First-principles data

formula	space group	method	mean Bader basin volume (K) [Å³]	mean Bader basin volume (Sr) [Å³]	mean Bader basin volume (Ta) [Å³]	mean Bader basin volume (O) [Å³]
K1 O5 Sr2 Ta1	Immm	DFT (r2SCAN)	19.9	17.3	8.9	15.8